DFT results

According to HSE06 (partly with r2SCAN force constants) + T-matrix and Boltzmann transport, cadmium at the aluminum position in wurtzite AlN (charge -1, no free-carrier scattering, 1e20 defects/cm³) (remark: the same calculation in r2SCAN missed its lab check on dopants that give free carriers; the defect's scattering is probably a little low; from a small supercell, whose images affect the defect strongly) has an average inverse relaxation time for phonon-defect scattering at 2 THz of 3.3 ns⁻¹, an average inverse relaxation time for phonon-defect scattering at 3 THz of 140 ns⁻¹, an average inverse relaxation time for phonon-defect scattering at 4 THz of 280 ns⁻¹, an average inverse relaxation time for phonon-defect scattering at 6 THz of 63 ns⁻¹, an average inverse relaxation time for phonon-defect scattering at 8 THz of 84 ns⁻¹ and an average inverse relaxation time for phonon-defect scattering at 12 THz of 99 ns⁻¹.
According to B3LYP-D4/C-PCM with no outer waters, [Cu(C<sub>3</sub>H<sub>10</sub>N<sub>2</sub>)(H<sub>2</sub>O)]⁺(aq) (distorted trigonal planar, singlet, ligand bound by 2 amine N; ligand, in any protonation state: 1,3-diaminopropane) has an O–H bond length for the most positively charged H of 0.971 Å, a zero-point energy of 437.5 kJ/mol and a coordination number of copper of 3.
At the ωB97M-V/C-PCM//B3LYP-D4 level, the aqueous cleavage of the V-O bond of VO(OH)2-OVO(OH)2 (a cluster model of V2O5) by OH⁻ (3 further explicit waters, etchant at 1 mol/L, hydrolysis) (remark: this method missed its lab check; includes the metal's uptake of water; the metal may hold too few waters; forms with a further bridge, which can be much lower, were left out) shows a Gibbs free energy of the reactant complex relative to the separated reactants at 25 °C of -67.9 kJ/mol, a Gibbs energy of the activated complex for vanadium–oxygen bond rupture minus that of the isolated reactants at 25 °C of -32.3 kJ/mol and a Gibbs free energy of the product complex relative to the separated reactants at 25 °C of -33.1 kJ/mol.
At the DFT (r2SCAN) level, S on O's site in HfZrO4 (space group Pc) (polar orthorhombic phase, Hf and Zr in alternate (001) planes, charge 0, on the O site with 2 Hf at 2.04 to 2.14 Å and 1 Zr at 2.17 Å) (remark: such values missed their lab check) shows an O 1s initial-state CLS (binding-energy scale, perfect-crystal reference) of one atom at a distance of 2.6 Å from the defect centre of -0.04 eV, an O 1s initial-state CLS (binding-energy scale, perfect-crystal reference) of one atom at a distance of 2.7 Å from the defect centre of -0.04 eV, an initial-state O 1s core-level binding-energy shift relative to the perfect crystal, averaged over 3 atoms 2.8 Å from the defect center of -0.06 eV, an initial-state O 1s ΔBE referenced to the defect-free host (1 atom, distance to defect center 3.0 Å, algebraic minimum over 2 nonequivalent sites at that distance) of -0.14 eV, an O 1s BE(defective) − BE(pristine), initial state only, single atom, higher-valued of 2 kinds of site at 3.0 Å from the defect centre of 0.09 eV and an initial-state O 1s ΔBE referenced to the defect-free host (1 atom, distance to defect center 3.1 Å, algebraic minimum over 2 nonequivalent sites at that distance) of 0.03 eV.
According to transition-state theory on CCSD(T)//ωB97M-V, the gas-phase reaction BH3 → BH + H2 (remark: not checked against measurements) has a decadic logarithm of k∞ in s⁻¹ at a temperature of 200 °C of -23.7, a decadic logarithm of k∞ in s⁻¹ at a temperature of 300 °C of -17.0 and a decadic logarithm of k∞ in s⁻¹ at a temperature of 400 °C of -12.2.
At the r2SCAN+rVV10 level, the reaction Ga(CH3)3(g) → Ga(CH3)2* + CH3* (dissociative adsorption) at the two atoms of one dimer (bare As and bare As) on clean β2(2×4)-reconstructed GaAs(001) (the dimer is a top one, 2.55 nm² cell) shows a transition-state interatomic distance of the Ga–As bond made in the reaction of 4.20 Å, a transition-state interatomic distance of the C–As bond made in the reaction of 2.25 Å, a d(Ga–C) at the TS (bond cleaved) of 2.44 Å and a lower bound on the imaginary frequency of the transition state of 153 1/cm.
At the r2SCAN molecular dynamics level, one impact of a neutral 25 eV He atom on two-dimensional MoS<sub>2</sub> monolayer (incident along the normal, on a line that passes 1.44 Å from S at the top and 1.89 Å from S at the top, slab at 0 K, depths below the host's highest atom, negative above it) (remark: one trajectory, not a mean) shows an instantaneous depth of the bombarding particle 10.3 fs into the trajectory of 0.65 Å, an instantaneous depth of the bombarding particle 12.5 fs into the trajectory of 1.28 Å, an instantaneous depth of the bombarding particle 17 fs into the trajectory of 2.55 Å, an instantaneous depth of the bombarding particle 21.3 fs into the trajectory of 3.83 Å, an instantaneous depth of the bombarding particle 23.2 fs into the trajectory of 4.48 Å and an instantaneous depth of the bombarding particle 27.1 fs into the trajectory of 5.77 Å.
According to harmonic transition-state theory on optB88-vdW//rev-vdW-DF2, H loss from CH<sub>2</sub>NH* to give CHNH* and H* on the Si-terminated (210) facet of HfSi (axis convention b < c < a) (remark: the same calculation in rev-vdW-DF2 missed its lab check on barriers) has a log10 k<sub>fwd</sub> (s⁻¹) at 200 °C of 6.5, a log10 k<sub>fwd</sub> (s⁻¹) at 300 °C of 7.6, a log10 k<sub>fwd</sub> (s⁻¹) at 400 °C of 8.5, a log10(k<sub>rev</sub>/s⁻¹) at 300 °C, per site at unit coverages of 8.5 and a log10 of the reactive sticking coefficient at 300 °C of 0.0.